First-principles data

According to HSE06 on r²SCAN geometries, niobium on the silicon sublattice at a threading edge dislocation with b = 1/3⟨11-20⟩ in SiC [#186] (4H polytype, b = 1/3⟨11-20⟩, line direction [0001], slip plane (1-100), lowest-energy core found, defect spacing 10.1 Å along the line) (remark: the same calculation in r2SCAN missed its lab check in Si; may not be converged with the cell's size; a better reconstructed core would probably bind less) has a binding energy to the dislocation (positive if they attract, Fermi level at mid-gap, charge 0 at the core and +1 in the bulk) of 3.70 eV, a binding energy to the dislocation (positive if they attract, charge +1) of 3.31 eV, a binding energy to the dislocation (positive if they attract, charge 0) of 4.21 eV and a binding energy to the dislocation (positive if they attract, charge -1) of 5.28 eV.